First-principles data

1. AlAsAuBr (space group Cc), substitutional Si impurity at the Al site, sublattice concentration 1/8: HSE03 theoretical highest occupied to lowest unoccupied eigenvalue gap 0.861 eV, net spin magnetic moment per cell 1 μ_B, maximum spin magnetic moment on a single atom 0.192 μ_B
2. AgLi2Sn (space group Fm-3m), neutral Ag-on-Sn antisite defect, 32-site supercell, all Δμ = 0 relative to the elemental phases: PBEsol+D3(BJ) (remark: doubtful: it includes the strain energy of another functional's geometry) E_form 0.73 eV
3. CoAuGeSi (space group Pmn21), (100) surface, 3.6 Å film: RPBE (remark: doubtful: it includes the strain energy of another functional's geometry) surface energy per unit area 0.91 J/m^2
4. Bi2S3Y4 (space group P-6m2): revPBE theoretical E_g 0.00 eV